Calculated properties

| compound | symmetry | system | theory | remark | result |
|---|---|---|---|---|---|
| MgZnO2 | R-3m | +3% uniaxial strain along [11-20], other dimensions held | PET-OMat-S (machine-learned potential) | - | energy relative to the unstrained cell 7.370 meV/atom; uniaxial stress, positive in tension 7.783 GPa |
| marcasite FeS2 | Pnnm | -1.6% uniaxial strain along [001] | PBE | - | energy relative to the unstrained cell 3.011 meV/atom; uniaxial stress, positive in tension -4.415 GPa |
| Ga4S2SeTe | No. 156 | under biaxial strain of +1.6% in the (0001) plane | PBE+D3(BJ) | - | energy relative to the unstrained cell 3.878 meV/atom; mean in-plane stress, positive in tension 1.640 GPa |
| AgCe2CoIn | No. 26 | under biaxial strain of +1% in the (100) plane | MACE-MPA-0 (machine-learned potential) | - | energy relative to the unstrained cell 1.088 meV/atom; mean in-plane stress, positive in tension 0.760 GPa |
| NbO4V | No. 65 | (010) biaxial strain, ε∥ = +3%, ε⊥ = 0 | CHGNet 0.3.0 (machine-learned potential) | - | energy relative to the unstrained cell 31.37 meV/atom; mean in-plane stress, positive in tension 14.20 GPa |
| SSe5Sn3 | - | 2D sheet, both in-plane lattice constants changed by +3% | SevenNet-l3i5 (machine-learned potential) | - | energy relative to the unstrained cell 12.56 meV/atom; mean in-plane stress, positive in tension 1.426 N/m |
| AlTaSe2Te2 | - | sheet, -1.5% uniaxial strain along a shortest lattice vector | SevenNet-l3i5 (machine-learned potential) | doubtful: it relaxed to a cell whose proportions differ from the given one's by over 8% | energy relative to the unstrained cell 0.980 meV/atom; uniaxial stress, positive in tension -0.526 N/m |
| Mg3ZnO4 | Cmmm | -2.4% uniaxial strain along [010], other dimensions held | PET-OMat-S (machine-learned potential) | - | energy relative to the unstrained cell 4.782 meV/atom; uniaxial stress, positive in tension -6.892 GPa |
| AgAsClIn | No. 156 | (0001) biaxial strain, ε∥ = +2%, ε⊥ = 0 | BLYP | - | energy relative to the unstrained cell 4.792 meV/atom; mean in-plane stress, positive in tension 1.298 GPa |
| CoNiSi4 | No. 123 | +1.5% axial strain in the [100] direction | SevenNet-0 (machine-learned potential) | - | energy relative to the unstrained cell 0.614 meV/atom; uniaxial stress, positive in tension 1.031 GPa |
| Li2W2O7 | P-1 | +2% biaxial strain in the (001) plane, other dimensions held | PET-OMat-S (machine-learned potential) | - | energy relative to the unstrained cell 4.855 meV/atom; mean in-plane stress, positive in tension 2.825 GPa |
| EuMg2Bi2 | P-3m1 | +2.4% biaxial strain in the (0001) plane | MACE-MPA-0 (machine-learned potential) | - | energy relative to the unstrained cell 7.238 meV/atom; mean in-plane stress, positive in tension 1.464 GPa |